Calculations on Cu2Ga2O5 (space group Pna2_1, no. 33) with r²SCAN yield a volume of 10.0 Å³/atom.
With r2SCAN+rVV10, we obtain for Ge3S5 (space group C2/m, no. 12) an energy above competing phases of 11 meV/atom.
With r2SCAN+rVV10, we obtain for PtSnS2 (space group Pmn2_1, no. 31) a net magnetic moment of 0.00 μB/atom.
With r²SCAN, we obtain for Y2MnNiSi2 (space group P2_1/m, no. 11) a net magnetic moment of 0.00 μB/atom.
With r2SCAN+rVV10, we obtain for FeScGeSe5 (space group Cm, no. 8) a net magnetic moment of 0.00 μB/atom.
Calculations on Rb4Ti2NH2OF15 (space group P1, no. 1) with r²SCAN yield a formation energy of -2.85 eV/atom.
Calculations on LiTl2CuSiTe4 (space group Ima2, no. 46) with r2SCAN+rVV10 yield a computed least direct gap of 0.71 eV.
Calculations on a (110)-oriented surface of ZnIn2As2Te (space group Cc, no. 9) with r²SCAN yield a surface energy of 0.53 J/m2.
Calculations on a (101)-oriented surface of LiAlSnSe4 (space group I-4, no. 82) with r²SCAN (remark: may be polar) yield a surface energy of 0.50 J/m2.
Calculations on HgThMoSe6 (space group Pc, no. 7) with r2SCAN+rVV10 yield a net magnetic moment of 0.00 μB/atom.
With SCAN, we obtain for Ba3Sc2Cr2Si2O5 (space group I4/mmm, no. 139) a volume of 17.9 Å³/atom.
With r2SCAN+rVV10, we obtain for Fe2Ni2PdAs4 (space group Cm, no. 8) a volume of 15.2 Å³/atom.
With r2SCAN+rVV10, we obtain for Au2SnO4 (space group Amm2, no. 38) a density of 9.63 g/cm³, an energy above competing phases of 59 meV/atom and a cohesive energy of 4.07 eV/atom.
Calculations on a (001)-oriented surface of Na3AgSn2(OH)2F10 (space group P1, no. 1) with r²SCAN yield a surface energy of 0.29 J/m2.
Calculations on Sr2Nb5O9 (space group P4/mmm, no. 123) with r2SCAN+DMFT at 600 K yield a magnetic ions' share of the states at the poorer edge of the gap by DMFT, taken as 0 if there is no gap or a wide band sets it of 0.00 %.
With r2SCAN+rVV10, we obtain for In3SbS4 (space group R-3m, no. 166) a density of 5.17 g/cm³, an energy above competing phases of 218 meV/atom, a cohesive energy of 3.33 eV/atom and a states at Fermi level of 0.03 per eV per atom.
With r²SCAN, we obtain for CrV(PO4)N (space group C2, no. 5) a net magnetic moment of 0.00 μB/atom.
Calculations on La4RhH8 (space group Pm-3m, no. 221) with r²SCAN (remark: the crystal is unstable) yield an energy to give off H2 of -4.61 eV per molecule.
Calculations on a (103)-oriented surface of MnTh2N4 (space group I4/mmm, no. 139) with PBEsol yield a work function of 4.14 eV.
Calculations on magnesium polonide (space group P6_3mc, no. 186) (type: NiAs) with r²SCAN yield a relative energy of the NiAs-type form of 53 meV per atom.
With r2SCAN+rVV10, we obtain for a (120)-oriented surface of AgCu2AsS4 (space group Pmn2_1, no. 31) a surface energy of 0.48 J/m2.
Calculations on AuWSiTe3 (space group P-1, no. 2) (spin-restricted) with r2SCAN+rVV10 yield a volume of 26.6 Å³/atom.
With r²SCAN, we obtain for Y7Ge (space group Pnma, no. 62) a largest atomic moment of 0.38 μB, a magnetisation of 0.17 T, a size of the spin polarisation at Fermi level of 6 % and a lead of parallel spins over the best other order of 5 meV per magnetic atom.
With PBEsol+DMFT at 600 K, we obtain for Ti4CN3 (space group Pm-3m, no. 221) a magnetic ions' share of the states at the poorer edge of the gap by DMFT, taken as 0 if there is no gap or a wide band sets it of 0.00 %.
With r2SCAN+U+rVV10, we obtain for Bi2Fe2O5 (space group P-3, no. 147) a density of 8.08 g/cm³, an energy above competing phases of 99 meV/atom and a states at Fermi level of 0.04 per eV per atom.
Calculations on iridium(III) oxide (space group Pmn2_1, no. 31) with r²SCAN yield a density of 12.90 g/cm³, an energy above competing phases of 80 meV/atom, a cohesive energy of 5.33 eV/atom and a states at Fermi level of 0.53 per eV per atom.
With r²SCAN, we obtain for Ca3Fe2B4C4AsP (space group Aea2, no. 41) a shear modulus of 75 GPa and a Young's modulus of 182 GPa.
Calculations on Co2GeO5 (space group C2/c) with r2SCAN+U yield a formation energy of -1.40 eV/atom.
Calculations on YZrAsS5 (space group P21) with r2SCAN+rVV10 yield a formation energy of -1.45 eV/atom.
Calculations on a (110)-oriented surface of zinc-blende lithium fluoride with r2SCAN+rVV10 yield an ionization energy of 8.31 eV. In the lab, LiF (Fm-3m) shows an ionisation energy of 12 eV (photoemission threshold, Eg + Ea).
Calculations on the (0001) surface of FeNi3 (space group P63/mmc) with r²SCAN yield a work function of 5.08 eV.
Calculations on TlGeSe3 (space group Cc, no. 9) with r²SCAN yield a net magnetic moment of 0.00 μB/atom.